rev-vdW-DF2 gives a (11-20)-oriented film of Se1 Ti1 (approx. thickness 8 Å, Te instead of the outermost Se) a calculated E_gap of 0.00 eV.

PBEsol gives a Pb_In center (next to 2 As and 2 P) in As5 Ga4 In2 P1 in Cm, monoclinic (1 out of 6) a substitution energy of 1.35 eV.

GW (G₀W₀@r2SCAN) predicts that Co1 K2 N6 Na1 O12 in Fm-3, cubic has a calculated largest energy gap near the Fermi level of 4.813 eV and a calculated occupied-unoccupied gap of 4.813 eV.

r²SCAN gives Ba2 Mn1 O4 in I4/mmm, tetragonal (remark: not the ground state) a total magnetic moment per atom of 0.43 μB per atom.

rev-vdW-DF2 gives a 2D sheet of Br2 Sn1 in P-3m1, trigonal (2 monolayers) an E_vac − E_CBM of 4.52 eV.

r²SCAN gives a Cr_Fe center in Fe3 Mn1 in P6_3/mmc, hexagonal (1 out of 18) (remark: doubtful: the cells may differ in a second way, such as a distortion that only some of them made, so their differences needn't come from the stated change) a D(E) averaged from about 0.4 eV below to about 0.4 eV above EF of 0.711 states/eV per atom and a DOS spin polarization near EF of -58.82 %.

PBEsol predicts that YAgTeSe in P2/m (remark: doubtful: the gap is so narrow that the bands may be inverted) has a hole effective mass (harmonic mean over directions) of 0.157 m0.

PET-MAD-S 1.6 (machine-learned potential) predicts that Ag2 Mg3 Rh1 in P4/mmm, tetragonal has a Hill shear modulus of 42.05 GPa, an E_VRH of 106.9 GPa, an elastic tensor component C11 of 124.4 GPa, an elastic tensor component C12 of 55.19 GPa, an elastic tensor component C13 of 63.82 GPa and an elastic tensor component C33 of 91.45 GPa.

HSE06 predicts that the (11-20) face of Mo1 V6 in R-3, rhombohedral (film 16.7 angstroms in thickness) has a D(E) averaged from about 0.2 eV below to about 0.2 eV above EF of 0.979 states/eV per atom.

BLYP gives Pd6 Sn1 Sr2 in C2/m, monoclinic a D(E) averaged from about 0.4 eV below to about 0.4 eV above EF of 0.387 states/eV per atom.

BEEF-vdW predicts that Au3 Ga4 Ir1 La2 in C222, orthorhombic has a D(E) averaged from about 0.4 eV below to about 0.4 eV above EF of 0.586 states/eV per atom.

LDA predicts that F6 Na2 Ti1 in P-31m, trigonal has a bulk elastic modulus of 63 GPa.